DFT results

* non-crystalline Al$_{2}$O$_{3}$ layer over a non-crystalline SiO$_{2}$ underlayer, O atom (bonded to 1 Si at 1.65 Å and 2 Al at 1.89 to 1.93 Å; 0.8 Å into the amorphous SiO2 from the interface) in a stack: PBEsol ΔSCF on HSE06 geometries (remark: atoms' shifts narrowly missed their lab check; one small model of the interface; includes this model's interface dipole) core-level O 1s binding-energy shift (relative to the mean line inside the amorphous Al2O3) 0.40 eV, initial-state part of the O 1s shift (relative to the mean line inside the amorphous Al2O3) 0.22 eV, final-state (screening) part of the O 1s shift (relative to the mean line inside the amorphous Al2O3) 0.18 eV
* clean β-Si$_{3}$N$_{4}$(0001) surface, O atom (bonded to C, and to Si of the surface) of intact adsorbed acetic acid, θ = 0.67 nm⁻²: HSE06 ΔSCF on r2SCAN+rVV10 geometries (remark: not checked against measurements; the surface is metastable, as it has a lower form; at best metastable, as a reacted form is lower) core-level O 1s binding-energy shift (relative to O bonded to C in gaseous AcOH) -0.89 eV
* rutile SnO2 (space group P42/mnm), Mg on Sn's site, charge -2, atom: O with 2 Sn at 1.99 to 2.01 Å and 1 Mg at 2.09 Å, 2.1 Å from the defect: r2SCAN ΔSCF (remark: such values missed their lab check) core-level O 1s binding-energy shift (relative to the perfect crystal) -1.51 eV, initial-state part of the O 1s shift (relative to the perfect crystal) -1.65 eV, final-state (screening) part of the O 1s shift (relative to the perfect crystal) 0.14 eV
* amorphous Al$_{2}$O$_{3}$ sandwiched between Mo(110) electrodes with 6.2 additional O atoms/nm², O atom (bonded to 3 Al at 1.95 to 2.02 Å and 2 Mo at 2.41 to 2.50 Å; 2.7 Å from the defect's centre; 2.2 Å into the amorphous Al2O3 from the electrode's outer plane) at an O vacancy (1.2 Å outside the electrode's outer plane) in a stack: LAK ΔSCF on r2SCAN geometries (remark: atoms' shifts narrowly missed their lab check; one small model of the interface; the stack has a lower, rebuilt form; the shift's zero is unsure by a few tenths of an eV) core-level O 1s binding-energy shift (relative to the mean line 3 to 5.5 Å from the metal in the amorphous Al2O3 without the defect) -1.48 eV
* non-crystalline InGaZnO$_{4}$ formed by cooling at 270 kelvin per picosecond, O atom (neighbours Ga at 1.84 Å (which has 4 O), Zn at 1.98 Å (4 O), Zn at 2.15 Å (4 O), In at 2.20 Å (5 O)), defect-free quenched configuration #2: LAK ΔSCF on r2SCAN geometries (remark: not checked against measurements; a learned potential made the glass) core-level O 1s binding-energy shift (relative to its element's mean in the defect-free film) 0.32 eV
* amorphous In-Ga-Zn oxide (In:Ga:Zn = 1:2:1), O atom (neighbours Ga at 1.79 Å (which has 4 O), Zn at 1.92 Å (4 O), In at 2.13 Å (5 O); 2.84 Å from the defect) at an O vacancy holding one H (charge +1; as H on metal; the missing O was bonded to 2 In and 1 Ga; nearest metals In at 2.0 Å, In at 2.1 Å, Ga at 3.0 Å, In at 3.3 Å and Zn at 3.3 Å): LAK ΔSCF on r2SCAN geometries (remark: not checked against measurements; a learned potential made the glass; without the cell's charged background, about 0.2 eV higher per unit of positive charge) core-level O 1s binding-energy shift (relative to its element's mean in the defect-free film) 0.31 eV
* metal-insulator-metal stack (amorphous HfO$_{2}$, Ti$_{3}$AlC(001) electrodes), O atom (bonded to 1 Al at 1.96 Å, 2 Hf at 2.12 to 2.16 Å and 1 Ti at 2.54 Å; 1.8 Å into the amorphous HfO2 from the electrode's outer plane) in a stack: LAK ΔSCF on r2SCAN geometries (remark: atoms' shifts narrowly missed their lab check; one small model of the interface; the stack's own moments are left out; the shift's zero is unsure by a few tenths of an eV) core-level O 1s binding-energy shift (relative to the mean line 3 to 5.5 Å from the metal in the amorphous HfO2) -0.31 eV
* amorphous In-Zn oxide (In:Zn = 1:2), O atom (neighbours Zn at 2.09 Å (which has 4 O), In at 2.12 Å (5 O), Zn at 2.12 Å (4 O), In at 2.14 Å (6 O); 2.45 Å from the defect) at an O vacancy holding one H (charge +1; as H on metal; the missing O was bonded to 1 In and 2 Zn; nearest metals Zn at 1.9 Å, In at 2.0 Å, Zn at 2.0 Å, In at 3.2 Å and Zn at 3.3 Å): r2SCAN ΔSCF (remark: not checked against measurements; a learned potential made the glass; without the cell's charged background, about 0.2 eV higher per unit of positive charge) core-level O 1s binding-energy shift (relative to its element's mean in the defect-free film) 0.24 eV
* SiO$_{2}$-covered Si(001) (model #3), O atom (bonded to 2 Si at 1.63 to 1.64 Å with an angle of 132°; 2.5 Å from the defect's centre; 2.8 Å into the amorphous SiO2 from the interface) at an O vacancy (charge 0; 2.7 Å into the amorphous SiO2 from the interface) in a stack: HSE06 ΔSCF (remark: atoms' shifts narrowly missed their lab check; one small model of the interface) core-level O 1s binding-energy shift (relative to the same atom without the defect) -0.32 eV
* amorphous SiO2 with 4.1 OH per nm², O atom (in a molecule with no bond to the surface; bonded to C and Si; accepting an H bond from O) of intact adsorbed SiMe3(OEt), coverage 0.69 per nm²: HSE06 ΔSCF on r2SCAN+rVV10 geometries (remark: not checked against measurements; one small patch, and a learned potential made the glass; the surface is metastable, as it has a lower form) core-level O 1s binding-energy shift (relative to O bonded to C and Si in gaseous SiMe3(OEt)) 0.23 eV
* bare (0001) surface of α-Al$_{2}$O$_{3}$, O atom (in C2H7OSi; bonded to H and Si, and to Al of the surface) of reacted SiMe3(OH) (split into C2H7OSi (on Al and O) and CH3 (on Al)), θ = 0.73 nm⁻²: HSE06 ΔSCF on r2SCAN+rVV10 geometries (remark: not checked against measurements; other products may be lower) core-level O 1s binding-energy shift (relative to O bonded to H and Si in gaseous SiMe3(OH)) 1.09 eV
* HfO$_{2}$-on-silicon system with (001) substrate orientation, O atom (bonded to 2 Si at 1.72 to 1.74 Å and 1 Hf at 2.24 Å; at the interface) in a stack: PBEsol ΔSCF on HSE06 geometries (remark: atoms' shifts narrowly missed their lab check; one small model of the interface) core-level O 1s binding-energy shift (relative to the mean line inside the amorphous HfO2) 1.64 eV, initial-state part of the O 1s shift (relative to the mean line inside the amorphous HfO2) 1.63 eV, final-state (screening) part of the O 1s shift (relative to the mean line inside the amorphous HfO2) 0.01 eV
* Ru(0001) (clean surface), O atom (bonded to C) of intact adsorbed CO, θ = 0.99 nm⁻²: r2SCAN ΔSCF on r2SCAN+rVV10 geometries (remark: not checked against measurements) core-level O 1s binding-energy shift (relative to O bonded to C in gaseous CO, after adding the adsorbate-free surface's work function) -5.89 eV, initial-state part of the O 1s shift (relative to O bonded to C in gaseous CO, after adding the adsorbate-free surface's work function) -0.97 eV, final-state (screening) part of the O 1s shift (relative to O bonded to C in gaseous CO, after adding the adsorbate-free surface's work function) -4.92 eV
* rutile GeO$_{2}$ (space group P4$_{2}$/mnm, No. 136), N dopant on an O site (N$_{O}$), charge -1, atom: O with 3 Ge at 1.85 to 1.91 Å, 2.5 Å from the defect: PBEsol ΔSCF on r2SCAN geometries (remark: such values missed their lab check) core-level O 1s binding-energy shift (relative to the perfect crystal) -0.71 eV
* cubic In$_{2}$O$_{3}$, O–O complex (O$_{i}$–O$_{i}$), charge -2, atom: O with 4 In at 2.13 to 2.16 Å and 6 O at 2.55 to 2.64 Å, part of the defect: PBEsol ΔSCF on r2SCAN geometries (remark: such values missed their lab check) core-level O 1s binding-energy shift (relative to the perfect crystal) -1.82 eV
* indium gallium oxide (amorphous, 1 In per 5 Ga), O atom (neighbours Ga at 1.85 Å (which has 4 O), Ga at 1.92 Å (5 O), Ga at 1.98 Å (5 O)), defect-free quenched configuration #1: r2SCAN ΔSCF (remark: not checked against measurements; a learned potential made the glass) core-level O 1s binding-energy shift (relative to its element's mean in the defect-free film) -0.24 eV
* SiO$_{2}$ on (001)-oriented Si$_{0.5}$Ge$_{0.5}$ strained to match the silicon lattice, O atom (bonded to 2 Si at 1.60 to 1.64 Å with an angle of 150°; 3.0 Å from the defect's centre; 4.2 Å into the amorphous SiO2 from the interface) at interstitial H (charge -1; 4.5 Å into the amorphous SiO2 from the interface) in a stack: r2SCAN ΔSCF on HSE06 geometries (remark: atoms' shifts narrowly missed their lab check; one small model of the interface; the alloy is an ordered stand-in) core-level O 1s binding-energy shift (relative to the mean line inside the amorphous SiO2 without the defect) -1.08 eV
* amorphous In-Ga oxide (In:Ga = 2:1), O atom (of a hydroxyl; neighbours In at 2.20 Å (which has 5 O), In at 2.23 Å (6 O), In at 2.25 Å (6 O); H at 1.012 Å; 1.01 Å from the defect) at an O vacancy holding two H (charge +2; as one H on metal and a hydroxyl; the missing O was bonded to 4 In; nearest metals In at 2.1 Å, In at 2.2 Å, In at 2.3 Å, In at 2.6 Å and In at 3.6 Å): r2SCAN ΔSCF (remark: a learned potential made the glass; without the cell's charged background, about 0.2 eV higher per unit of positive charge) core-level O 1s binding-energy shift (relative to its element's mean in the defect-free film) 1.40 eV
* Co(0001) (clean surface), O atom (bonded to O, and to 2 Co of the surface) of intact adsorbed O2, θ = 1.19 nm⁻²: RPBE ΔSCF on r2SCAN+rVV10 geometries (remark: not checked against measurements; at best metastable, as a reacted form is lower) core-level O 1s binding-energy shift (relative to O bonded to 2 H in gaseous H2O, after adding the adsorbate-free surface's work function) -4.27 eV
* indium zinc oxide (amorphous, 1 In per 3 Zn), O atom (neighbours Zn at 1.84 Å (which has 4 O), Zn at 1.84 Å (4 O), In at 2.11 Å (4 O); H at 2.26 Å; 2.26 Å from the defect) at an O vacancy holding one H (charge -1; as H on metal; the missing O was bonded to 1 In and 3 Zn; nearest metals In at 1.4 Å, Zn at 1.8 Å, Zn at 2.1 Å, Zn at 2.7 Å and Zn at 3.3 Å): HSE06 ΔSCF on r2SCAN geometries (remark: not checked against measurements; a learned potential made the glass; it may ionize in a larger cell; metals trap two of the electrons, and in HSE06 such forms are almost never as stable as charge +1; without the cell's charged background, about 0.2 eV higher per unit of positive charge) core-level O 1s binding-energy shift (relative to its element's mean in the defect-free film) -1.26 eV
* amorphous In-Ga-Zn oxide (In:Ga:Zn = 1:1:2), O atom (neighbours Zn at 1.92 Å (which has 4 O), Zn at 2.01 Å (3 O), Zn at 2.07 Å (4 O), Zn at 2.13 Å (4 O); 2.49 Å from the defect) at an O vacancy (charge 0; the missing O was bonded to 1 In and 3 Zn; nearest metals In at 1.6 Å, Zn at 1.8 Å, Zn at 2.3 Å, Zn at 2.4 Å and Ga at 3.6 Å): HSE06 ΔSCF on r2SCAN geometries (remark: not checked against measurements; a learned potential made the glass) core-level O 1s binding-energy shift (relative to its element's mean in the defect-free film) 0.46 eV
* B4 ZnO, Ta dopant on a Zn site (Ta$_{Zn}$), charge +3, atom: O with 1 Ta at 1.90 Å and 3 Zn at 2.08 to 2.21 Å, 1.9 Å from the defect: PBEsol ΔSCF on r2SCAN geometries (remark: such values missed their lab check) core-level O 1s binding-energy shift (relative to the perfect crystal) 2.02 eV
* non-crystalline Al$_{2}$O$_{3}$ layer over a non-crystalline In$_{3}$GaZn$_{2}$O$_{8}$ underlayer, O atom (bonded to 1 H at 0.97 Å, 1 Al at 1.96 Å and 2 In at 2.19 to 2.46 Å; bonded to the added H; 0.5 Å into the amorphous Al2O3 from the interface) at interstitial H (charge +1; 1.2 Å into the amorphous Al2O3 from the interface) in a stack: r2SCAN ΔSCF on HSE06 geometries (remark: atoms' shifts narrowly missed their lab check; one small model of the interface; includes a wider rearrangement of the stack; includes this model's interface dipole) core-level O 1s binding-energy shift (relative to the mean line inside the amorphous In3GaZn2O8 without the defect) 2.12 eV
* a-In–Ga–Zn–O with cation ratio In:Ga:Zn = 3:1:1, O atom (neighbours Ga at 1.87 Å (which has 5 O), In at 2.18 Å (5 O), In at 2.25 Å (6 O), In at 2.30 Å (5 O)), defect-free quenched configuration #3: r2SCAN ΔSCF (remark: not checked against measurements; a learned potential made the glass) core-level O 1s binding-energy shift (relative to its element's mean in the defect-free film) 0.37 eV
* a-In–Ga–Zn–O with cation ratio In:Ga:Zn = 4:2:3, O atom (neighbours Zn at 2.00 Å (which has 5 O), In at 2.10 Å (4 O), In at 2.30 Å (5 O), In at 2.31 Å (5 O); 2.6 Å from the defect) at an O vacancy (charge 0; the missing O was bonded to 1 In, 1 Ga and 1 Zn; nearest metals Ga at 1.6 Å, Zn at 1.7 Å, In at 2.3 Å, In at 3.0 Å and Zn at 3.1 Å): r2SCAN ΔSCF (remark: not checked against measurements; a learned potential made the glass) core-level O 1s binding-energy shift (relative to its element's mean in the defect-free film) -0.01 eV
* indium gallium oxide (amorphous, 3 In per 1 Ga), O atom (neighbours Ga at 1.81 Å (which has 4 O), In at 2.04 Å (5 O), In at 2.22 Å (6 O); 2.91 Å from the defect) at an O vacancy holding one H (charge -1; as H on metal; the missing O was bonded to 1 In and 2 Ga; nearest metals Ga at 1.8 Å, In at 2.0 Å, Ga at 2.7 Å, Ga at 3.0 Å and Ga at 3.5 Å): r2SCAN ΔSCF (remark: not checked against measurements; a learned potential made the glass; it may ionize in a larger cell; metals trap two of the electrons, and in HSE06 such forms are almost never as stable as charge +1; without the cell's charged background, about 0.2 eV higher per unit of positive charge) core-level O 1s binding-energy shift (relative to its element's mean in the defect-free film) -0.30 eV
* amorphous Al2O3 between TiN(001) electrodes with 5.2 more O per nm², O atom (bonded to 3 Al at 1.75 to 1.97 Å; 5.5 Å into the amorphous Al2O3 from the electrode's outer plane) in a stack: LAK ΔSCF on r2SCAN geometries (remark: atoms' shifts narrowly missed their lab check; one small model of the interface; the stack has a lower, rebuilt form; the shift's zero is unsure by a few tenths of an eV) core-level O 1s binding-energy shift (relative to the mean line 3 to 5.5 Å from the metal in the amorphous Al2O3) 0.80 eV
* a-In–Ga–Zn–O with cation ratio In:Ga:Zn = 2:1:3, O atom (neighbours Ga at 1.90 Å (which has 5 O), In at 2.06 Å (4 O), In at 2.18 Å (6 O); 2.57 Å from the defect) at interstitial H (charge -1; as H on metal; nearest metals Zn at 1.7 Å, In at 2.0 Å, Zn at 3.0 Å, In at 3.0 Å and Zn at 3.5 Å): r2SCAN ΔSCF (remark: not checked against measurements; a learned potential made the glass; usually not the lowest form at this charge; without the cell's charged background, about 0.2 eV higher per unit of positive charge) core-level O 1s binding-energy shift (relative to its element's mean in the defect-free film) -0.36 eV
* a-In–Ga–Zn–O with cation ratio In:Ga:Zn = 3:1:2, O atom (neighbours Ga at 1.86 Å (which has 5 O), Zn at 1.94 Å (4 O), Ga at 2.00 Å (5 O), Zn at 2.08 Å (4 O)), defect-free quenched configuration #2: r2SCAN ΔSCF (remark: not checked against measurements; a learned potential made the glass) core-level O 1s binding-energy shift (relative to its element's mean in the defect-free film) 0.65 eV
* CoSi$_{2}$(111) (bare, Si-Co-Si termination), O atom (bonded to C and Al, and to Si of the surface) of intact adsorbed AlMe2(OiPr), θ = 0.91 nm⁻²: r2SCAN ΔSCF on r2SCAN+rVV10 geometries (remark: not checked against measurements; at best metastable, as a reacted form is lower) core-level O 1s binding-energy shift (relative to O bonded to C and Al in gaseous AlMe2(OiPr), after adding the adsorbate-free surface's work function) 0.48 eV, initial-state part of the O 1s shift (relative to O bonded to C and Al in gaseous AlMe2(OiPr), after adding the adsorbate-free surface's work function) 2.96 eV, final-state (screening) part of the O 1s shift (relative to O bonded to C and Al in gaseous AlMe2(OiPr), after adding the adsorbate-free surface's work function) -2.48 eV
* non-crystalline HfO$_{2}$ layer over a non-crystalline Al$_{2}$O$_{3}$ underlayer, O atom (bonded to 3 Al at 1.75 to 1.99 Å; 1.8 Å into the amorphous Al2O3 from the interface) in a stack: HSE06 ΔSCF (remark: atoms' shifts narrowly missed their lab check; one small model of the interface; the band offset between the layers probably has the wrong sign) core-level O 1s binding-energy shift (relative to the mean line inside the amorphous HfO2) 0.96 eV
* hydroxylated monoclinic ZrO$_{2}$($\bar{1}$11) surface (4.5 bridging OH/nm²), O atom (in C6H18N3O3Zr; bonded to H and O; accepting an H bond from O, donating an H bond to O) of the adsorbed product of the step O-Zr(NMe2)3* + O3 → O-Zr(NMe2)2(NMeCH2-OOOH)* (earlier: Zr(NMe2)4 binds at O-H and loses NMe2 as HNMe2), θ = 0.75 nm⁻²: r2SCAN ΔSCF on r2SCAN+rVV10 geometries (remark: not checked against measurements; the product may have lower forms; less sure, as electrons probably drifted into a level that the hole pulls down) core-level O 1s binding-energy shift (relative to O bonded to O in gaseous O3) -3.06 eV, final-state (screening) part of the O 1s shift (relative to O bonded to O in gaseous O3) -2.26 eV